Computed values

OH-terminated α-cristobalite SiO₂(101) with 4.9 single Si-OH groups per nm², band of the antisymmetric deformation of CH3 bonded to O (4 modes per cell) at the reacting site after the step O-Hf(OMe)3* + H2S → O-Hf(OMe)2(SH)* + MeOH (earlier: Hf(OMe)4 monomer binds at O-H and loses OMe as MeOH), 1.6 nm² per periodic cell
functional: DFT-PBEsol
remark: not checked against measurements; the product may have lower forms; rough, from few k-points
per-cell infrared absorption intensity summed over x and y in the surface plane: 19 km/mol